DFT results

compound & space group & case & method & result \\
\hline
NbOBr2 & - & vanadium on the Nb site in a sheet, substituted fraction x = 1/8 & HISS+SOC & VBM depth below vacuum 6.74 eV \\
CoCa2TeO6(010) & P2_1/c, no. 14 & 8.4 Å slab & HSE06 & largest on-site spin moment 2.889 μB \\
Al8GaInAs8Sb2 & Pm, no. 6 & - & HSE06 & V/N 24.6 Å^3/atom \\
ScTeS & Cmcm, no. 63 & I on the Te site, substituted fraction x = 1/12 & r2SCAN & density of states within about 0.4 eV of the Fermi energy 0.295 states/eV per atom \\
ScO(11-20) & R-3m, no. 166 & 9.8 Å slab & WC & work function φ 2.03 eV \\
BaAg2Al2 & P4/nmm & neutral O interstitial, 30-atom cell & r2SCAN & density of states within about 0.4 eV of the Fermi energy 0.471 states/eV per atom \\
Cu4Pd(010) & C2/m, no. 12 & 3.7 Å slab & PET-OMat-S (machine-learned potential) & E_surf 1.57 J/m2 \\
CaRb2Br4 & C2/m, no. 12 & Se on the Br site (next to 2 Ca), substituted fraction x = 1/20 & r2SCAN+D3(BJ)-ATM & total magnetization of the cell 1 μB; largest on-site spin moment 0.711 μB \\
AgMgBaGe2 & I-4m2, no. 119 & In on the Ge site, substituted fraction x = 1/18 & PBEsol & density of states within about 0.4 eV of the Fermi energy 0.281 states/eV per atom \\
VTiZr2Te8 & C2/m, no. 12 & - & HSE06+D3(BJ) & net magnetization 0.14 Bohr magnetons per atom \\
Ni2Fe7 & - & (0001)-oriented film, film thickness ~7 Å, {111}-oriented with respect to the parent cubic axes, Co in place of the outermost Fe & LDA & net magnetization 1.96 Bohr magnetons per atom \\
Ag2Se(010) & Pnma, no. 62 & 4.8 Å slab & HSE06 & CBM depth below vacuum 3.32 eV \\